Simulation summary

| compound | symmetry | case | theory | result |
|---|---|---|---|---|
| Sc4Ru3Co | I4/mmm | (100) surface, 6.7 Å film | r2SCAN | density of states within about 0.2 eV of the Fermi level 0.720 states/eV per atom; spin polarisation near the Fermi level -9.08 %; largest spin moment on one atom 1.585 μB |
| W5Ag2 | C2/m | (110) slab, 8.7 Å film | WC | density of states within about 0.2 eV of the Fermi level 0.719 states/eV per atom |
| UB12 | Fm-3m | (001) surface, 7.4 Å film | MS-PBEl | density of states within about 0.2 eV of the Fermi level 0.570 states/eV per atom |
| RuPtNi2 | I-4m2 | - | MVS | density of states within about 0.2 eV of the Fermi level 1.377 states/eV per atom; mean Fermi velocity 2.499 10⁵ m/s |
| NiSe | P-3m1 | - | r2SCAN+rVV10 | density of states within about 0.2 eV of the Fermi level 0.838 states/eV per atom; mean Fermi velocity 3.695 10⁵ m/s |
| Hf2TaSe4Te2 | C2/m | atomically thin sheet, 2 layers | r2SCAN | density of states within about 0.2 eV of the Fermi level 0.347 states/eV per atom |
| SrPt2In2 | C2/m | (010) slab, 8.8 Å film | BEEF-vdW | density of states within about 0.2 eV of the Fermi level 0.539 states/eV per atom |
| Ta2W2C3Si | C2/m | (010) slab, 6.1 Å film | HSE06 | density of states within about 0.2 eV of the Fermi level 0.303 states/eV per atom |
| Sr2CuGa | R3m | (11-20) slab, 4.3 Å film | r2SCAN | density of states within about 0.2 eV of the Fermi level 1.010 states/eV per atom |
| LaOsGe3 | I4mm | (100) slab, 17.7 Å film | r2SCAN+D3(BJ) | density of states within about 0.2 eV of the Fermi level 0.392 states/eV per atom |
| SrPtZn | P-6m2 | (11-20) slab, 6.5 Å film | optB88-vdW | density of states within about 0.2 eV of the Fermi level 0.390 states/eV per atom |
| Fe2Co2PtNi | P-3m1 | (10-10) surface, 10.5 Å film | BEEF-vdW | density of states within about 0.2 eV of the Fermi level 0.727 states/eV per atom; spin polarisation near the Fermi level -57.92 %; largest spin moment on one atom 2.972 μB |
| Ca4ZnAl | P4/mmm | - | WC | density of states within about 0.2 eV of the Fermi level 0.773 states/eV per atom |
| La5Ir2 | C2/c | (001) surface, 7.3 Å film | PBEsol | density of states within about 0.2 eV of the Fermi level 1.065 states/eV per atom |
| CoPt3Ni3 | R3m | - | GAM | density of states within about 0.2 eV of the Fermi level 1.388 states/eV per atom; spin polarisation near the Fermi level -73.27 %; largest spin moment on one atom 2.017 μB |
| BaAg | Pnma | (010) surface, 9.7 Å film | LDA | density of states within about 0.2 eV of the Fermi level 0.741 states/eV per atom |